First-principles data

* Sc₆Se₂S [P2₁/c]: phonons alone in PBEsol, at 300 K mean free path of electrons at 300 K 2.2 nm
* Sc3Zn2Al [Cmmm]: r²SCAN+rVV10 shear modulus 47 GPa, Young's modulus 119 GPa
* Cs₃Tl₇Bi₄ [Immm]: r²SCAN+rVV10 energy of formation -0.25 eV/atom
* MgAl₂GeN₄ [I4̄2m], temperature: 300: Boltzmann equation in the hybrid HSE06 mean lattice thermal conductivity at 300 K by the Boltzmann equation in HSE06 92.92 W/(m K), lattice thermal conductivity in its worst direction at 300 K by the Boltzmann equation in HSE06 90.48 W/(m K), ratio of the best direction's lattice thermal conductivity to the worst's at 300 K by the Boltzmann equation in HSE06 1.04, mean width of the phonons, as a share of their frequency, at 300 K by the Boltzmann equation in HSE06 0.26 %, share of the lattice thermal conductivity that is tunnelling between modes at 300 K by the Boltzmann equation in HSE06 0.24 %
* NaAgPdSe2 [Cmc21]: r²SCAN+rVV10 energy of formation -0.57 eV/atom
* FeV₂O₆ [C2/m]: r²SCAN+U (remark: the magnetic order is undecided) net moment 0.00 μB/atom
* Zn₃BeS₄ [I4̄2m]: r²SCAN energy of formation -1.03 eV/atom
* half-Heusler TaRuSb: strained cells' levels (r²SCAN, without spin-orbit coupling) holes' deformation potential 1.2 eV
* stannite-type Cu₂ZnSnSe₄: r²SCAN density 5.63 g/cm³, energy above competing phases 9 meV/atom, cohesive energy 3.30 eV/atom, states at Fermi level 0.00 per eV per atom; vs experimental value: density 5.67 g/cm³ (stannite, 298 K)
* Sc₅Se₆ (1 0 1̄) surface [C2/m]: r²SCAN surface energy 0.50 J/m2
* MgHfN₂ [I4₁/amd]: r²SCAN, from the elastic constants longitudinal sound speed of a polycrystal 6.96 km/s, shear sound speed of a polycrystal 4.29 km/s, Debye temperature from the elastic constants 627 K
* SrCaMgP₂ [Cmc2₁]: r²SCAN+rVV10 energy of formation -1.27 eV/atom